Simulation summary

Calculations on intermetallic TiNbMo6 [Amm2, no. 38] with r2SCAN yield an unscreened intraband plasma energy of 6.73 eV, a lowest principal unscreened plasma frequency of 6.42 eV, a lowest plasmon frequency of 11.14 eV, a localised surface plasmon Q factor (−ε1/ε2) for 633 nm light of 0.10, a solar absorptance αs (opaque) of 32 % and a T_vis of a 10 nm film of 15 %. With r2SCAN, we obtain for Tm3Rh3Ga8 [Immm] an unscreened intraband plasma energy of 3.22 eV, a lowest principal unscreened plasma frequency of 2.42 eV, a lowest plasmon frequency of 14.48 eV, a solar absorptance αs (opaque) of 43 %, a T_vis of a 10 nm film of 23 % and a spectral width of the indefinite-permittivity range of 0.00 eV.